{"compound": "Ag₃HgPO₄", "space_group": "P1, No. 1", "system": "carriers: holes", "method": "HSE06 with spin-orbit coupling where it matters, averaged at 300 K, over all directions", "average hole effective mass (HSE06) [m₀]": 1.49}
{"compound": "Li₂SiP₂", "space_group": "Fdd2, No. 43", "system": "carriers: both", "method": "HSE06 with spin-orbit coupling where it matters, averaged at 300 K, over all directions", "average hole effective mass (HSE06) [m₀]": 0.78}